r2SCAN run on tetragonal KRbH2I4 in I4 finished: formation energy per atom = -0.98 eV/atom
optB86b-vdW run on tetragonal PtIrCo4Ti2 in P4/mmm (remark: doubtful: it includes the strain energy of another functional's geometry) finished: formation energy per atom = -0.50 eV/atom